First-principles data

BaBeSiO₄ (space group #8); DFT (r2SCAN); shear modulus: 34 GPa; Young's modulus: 91 GPa
MnCoGa (space group #107); DFT (r2SCAN); magnetic moment: 1.7 μB per atom
Al2SbP (space group I-42d); GW (G0W0 from HSE06); calculated band gap: 2.2 eV
In₂Se₂S (space group #109); hybrid DFT (HSE06); calculated band gap: 2.3 eV
chalcopyrite ZnGeSb₂; DFT (r2SCAN); bulk modulus: 53 GPa
La₂PbH₂ (space group #139); DFT (r2SCAN); bulk modulus: 55 GPa
ZrFe₅Si₃(001) surface (space group #123); DFT (r2SCAN); surface energy: 2.2 J/m²
alpha-cesium fluorosulfite (space group #62); DFT (r2SCAN); density: 3.40 g/cm³; energy above competing phases: 53 meV/atom; cohesive energy: 3.96 eV/atom
Ba3PbCl8 (space group I4/mmm); GW (G0W0 from HSE06); calculated band gap: 7.1 eV
CaZrSb (space group #129); DFT (r2SCAN); magnetic moment: 0.0 μB per atom
NaInSe₂ (space group #166); hybrid DFT (HSE06); calculated least direct gap: 2.11 eV
ZnMo₂O₄ (space group #227), start: HSE06; spin-polarised G0W0 from HSE06 (with PBEsol+U's spin-orbit coupling added); band gap by G0W0 from HSE06 with spin-orbit coupling: 2.78 eV; splitting of the conduction edge between the spins by G0W0 from HSE06 with spin-orbit coupling: 0.00 eV; margin from the conduction edge up to the lowest empty d level by G0W0 from HSE06 with spin-orbit coupling: 0.02 eV